Calculated properties

Sn$_5$SiP$_6$ in Cm | r²SCAN+rVV10 | volume 25.6 Å³ per atom
chromium diselenide in Pa$\bar{3}$ | r²SCAN+rVV10 | magnetic moment 0.71 μB per atom
Ta$_2$NbIn in P4/mmm, constrained to the Zr$_2$NbIn lattice | WC | theoretical band gap 0.00 eV
Rb$_2$LiBi in Cmcm, (001) in-plane biaxial strain of +2%, no out-of-plane cell relaxation | DFT (PBEsol) (remark: without LO-TO splitting) | highest zone-center phonon 392 cm⁻¹